DFT results

Task: estimate the r²SCAN result for substitutional F at the O site in a-InGaZnO with In:Ga:Zn = 2:3:1 (O site, d(Ga–O) = 1.84, 1.87 Å and d(In–O) = 2.07 Å in the defect-free cell) (remark: a learned potential made the glass; not checked against measurements; one site in one model).
Answer: reaction energy for filling the oxygen vacancy with ½F2 (charge state 0 → +1, Fermi level at the CBM, negative if favorable) -4.02 eV and reaction energy for filling the oxygen vacancy with ½F2 (charge state +2 → +1, Fermi level at the CBM, negative if favorable) -5.11 eV

Task: estimate the HSE result for F on O's site in amorphous InGaZnO4 of low density (4.75 g/cm³) (at an O site originally bonded to Ga at 1.82 Å, In at 2.15 Å, In at 2.16 Å) (remark: a learned potential made the glass; not checked against measurements; one site in one model).
Answer: reaction energy for filling the oxygen vacancy with ½F2 (charge state 0 → +1, Fermi level at the CBM, negative if favorable) -4.14 eV and reaction energy for filling the oxygen vacancy with ½F2 (charge state +2 → +1, Fermi level at the CBM, negative if favorable) -4.68 eV